| Crystal | Case | Functional | Remark | Result |
|---|---|---|---|---|
| two WSSe layers sliding from AbA BcB to AbA CaC stacking, the top one S-W-Se and the bottom one Se-W-S from below | under a normal load of 4 GPa, stacking sequence read from the bottom, uppercase = anion | r2SCAN+rVV10 | not checked against measurements | in-plane lattice constant held at the single-layer value 3.237 Å; absolute value of the vacuum potential step across an isolated WSSe layer held at this lattice 0.716 V; change in the vacuum-to-vacuum electric potential difference, top minus bottom 238.6 mV; reversible 2D polarisation P_⊥ (half the absolute change in perpendicular dipole moment per unit area) 1.056 pC/m; interlayer sliding barrier 37.09 meV per unit cell; area-normalised energy barrier to interlayer sliding 4.088 meV/Å^2 |
| bare (0001) surface of α-quartz SiO₂, capped by siloxane (Si–O–Si) bridges | etch step (*O)2SiF2 + HF(g) + H2O(g) → (*O)SiF3 + *OH + H2O(g) (HF breaking the Si-O back bond, with H2O as the proton's relay; once the site has reacted with 2 HF), simulation box with 1.44 nm² in-plane area | RPBE//r2SCAN+rVV10 | r2SCAN+rVV10 missed its lab check on barriers; a better way to the gas may need less | effective barrier (largest energy rise from an earlier to a later state along the pathway, including desorption) 0.66 eV |